Calculated properties

HSE12s run on scandium zirconium nitride Sc₂ZrN₃ in Immm, orthorhombic (remark: without LO-TO splitting) finished: highest phonon wavenumber at q = 0 (without LO–TO splitting) = 574 cm^-1
DFT-PBEsol run on NbRh in Pm-3m, on the lattice of MnRh finished: average DOS within approximately ±0.2 eV of the Fermi level = 1.443 states/eV per atom, average electron speed at the Fermi level = 4.681 10⁵ m/s
DFT-PBEsol run on Ag-Ir-Cu compound Ag₄IrCu in I422, tetragonal, on the lattice of Mg4IrCu finished: frequency of the lowest Γ-point optical mode (negative values denote imaginary frequencies) = 32.38 cm^-1
HSE06+D3(BJ) run on 2H-tin disulfide (remark: doubtful: it includes the strain energy of another functional's geometry) finished: E_f = -0.6 eV atom⁻¹; vs experiment: formation enthalpy = -149.8 kJ/mol (berndtite, 298 K)
DFT (LDA) run on Mn-Pt-Ni compound MnPt₂Ni₂ in C2/m, monoclinic finished: average DOS within approximately ±0.4 eV of the Fermi level = 1.620 states/eV per atom, electron spin polarization in an energy window around EF = -3.36 %, maximum local spin moment = 2.684 μB
WC run on TlPO4 in I-4 finished: frequency of the lowest Γ-point optical mode (negative values denote imaginary frequencies) = 99.40 cm^-1
DFT (r2SCAN) run on cadmium tin selenide Cd₃SnSe₄ in I-42m, tetragonal, +2% uniaxial strain along [100] finished: frequency of the lowest Γ-point optical mode (negative values denote imaginary frequencies) = 32.91 cm^-1
DFT (r2SCAN) run on W-Ir-Rh compound W₂IrRh in Cmmm, orthorhombic finished: E_f = -0.2 eV atom⁻¹
PET-OMAD-S+D3(BJ) (machine-learned potential) run on potassium lithium phosphide KLi₂P in Pmmn, orthorhombic finished: frequency of the lowest Γ-point optical mode (negative values denote imaginary frequencies) = 93.11 cm^-1
r2SCAN+rVV10 run on MnCo5Ni2 in I4/mmm, on the lattice of MnCo5Pt2 finished: average DOS within approximately ±0.2 eV of the Fermi level = 0.660 states/eV per atom, electron spin polarization in an energy window around EF = -53.33 %, maximum local spin moment = 3.701 μB
optB88-vdW run on Ti-Ir-Ni-Al compound Ti₃Ir₂NiAl₃ in P-62m, hexagonal, +4.5% biaxial strain in the (0001) plane finished: V/N = 16 Å^3/atom
PBE0 run on TeBiBr in P3m1, trigonal finished: calculated smallest direct gap = 2.458 eV; vs experiment: smallest direct gap = 0.59 eV (absorption edge)
OFR2 run on MoZrSe₃Te in P3m1, trigonal, +1% biaxial strain in the (0001) plane, other dimensions held finished: calculated electronic band gap = 0.0 eV
BEEF-vdW run on Sc-Ag-Cu-Sn compound ScAgCuSn in F-43m, cubic finished: average DOS within approximately ±0.2 eV of the Fermi level = 0.379 states/eV per atom, average electron speed at the Fermi level = 6.746 10⁵ m/s
r2SCAN+D3(BJ) run on aluminum selenide Al₂Se₅ in C2/m, monoclinic, -3% uniaxial strain along [010], other dimensions held (remark: without LO-TO splitting) finished: highest phonon wavenumber at q = 0 (without LO–TO splitting) = 466 cm^-1
MACE-MPA-0 (machine-learned potential) run on strontium cobalt silicide SrCoSi in P4/nmm, tetragonal finished: bulk modulus B = 43 GPa
DFT (r2SCAN) run on TlKTeSe₄ in Cm, monoclinic, +2.4% biaxial strain in the (001) plane, other dimensions held (remark: without LO-TO splitting) finished: highest phonon wavenumber at q = 0 (without LO–TO splitting) = 256 cm^-1
DFT-PBEsol run on Ba-Mg-In-Ga compound BaMg₂InGa in I4mm, tetragonal finished: V/N = 27 Å^3/atom
hybrid DFT (HSE06) run on germanium dioxide (GeO₂) in I-4m2, tetragonal finished: calculated smallest direct gap = 5.773 eV; vs experiment: GeO2 (rutile, P42/mnm): optical gap = 5.35 eV (direct-allowed transition)
LAK run on Sc-Cu-Co-Ga compound ScCuCoGa in F-43m, cubic, on the lattice of ScIrCoGa finished: average DOS within approximately ±0.2 eV of the Fermi level = 0.294 states/eV per atom, average electron speed at the Fermi level = 5.417 10⁵ m/s, electron spin polarization in an energy window around EF = 27.35 %, maximum local spin moment = 1.765 μB
DFT (r2SCAN) run on TaP in I41md, -1.6% biaxial strain in the (001) plane finished: unit-cell parameter a = 3.269 angstrom, unit-cell parameter c = 11.58 angstrom, density = 11.38 g cm⁻³, mean nearest-neighbour distance = 2.511 angstrom, shortest P nearest-neighbour distance = 2.511 angstrom, first-shell P bond distance (max.) = 2.518 angstrom; vs experiment: unstrained TaP (NbAs type, I41md): a = 3.319, c = 11.341 Å, density = 10.9 g/cm³
HSE06+D3 run on lanthanum platinum iodide LaPtI in P-3m1, trigonal, +0.75% biaxial strain in the (0001) plane (remark: without LO-TO splitting) finished: highest phonon wavenumber at q = 0 (without LO–TO splitting) = 167 cm^-1
DFT-PBEsol run on Zn₅CdSTe₄Se in Cm, monoclinic (remark: doubtful) finished: mean high-frequency relative permittivity = 8.362, isotropically averaged refractive index n(λ → ∞) = 2.892
HISS run on XA-type CoFe₂Si, +1.5% biaxial strain in the (001) plane finished: calculated electronic band gap = 0.0 eV
DFT (r2SCAN) run on ordered ZnSiP₀.₅As₁.₅ in C2, monoclinic, +2% biaxial strain in the (001) plane finished: V/N = 21 Å^3/atom
DFT (r2SCAN) run on Nb-Ru compound Nb₂Ru in P-3m1, trigonal (remark: without LO-TO splitting) finished: highest phonon wavenumber at q = 0 (without LO–TO splitting) = 246 cm^-1
SCAN+rVV10 run on CsAuF6 in R-3m, +0.5% biaxial strain in the (0001) plane finished: strain-induced change in total energy = -0.151 meV atom⁻¹, ⟨σ∥⟩ (tension positive) = 0.281 GPa
hybrid DFT (HSE06) run on In-Pt-Pd compound InPtPd₂ in P4/mmm, tetragonal finished: average DOS within approximately ±0.2 eV of the Fermi level = 0.522 states/eV per atom, average electron speed at the Fermi level = 4.998 10⁵ m/s
r2SCAN+D3(BJ) run on RbTaOBr4 in C2 finished: unit-cell parameter a = 13.31 angstrom, unit cell dimension b = 3.930 angstrom, unit-cell parameter c = 7.912 angstrom, density = 5.082 g cm⁻³, mean nearest-neighbour distance = 2.461 angstrom, angle between the a and c axes of the conventional cell = 108.1 deg
DFT (r2SCAN) run on Hf-Pd-Zn compound HfPd₆Zn in P4/mmm, tetragonal, +0.75% biaxial strain in the (001) plane finished: frequency of the lowest Γ-point optical mode (negative values denote imaginary frequencies) = 99.25 cm^-1
DD-RSH-CAM run on Lu₂CN₂O₂ in P6₃/mmc, hexagonal finished: calculated smallest direct gap = 6.271 eV
DFT-PBEsol run on Hf-Ag-Pt-Zn compound HfAgPtZn in I-4m2, tetragonal finished: frequency of the lowest Γ-point optical mode (negative values denote imaginary frequencies) = 90.56 cm^-1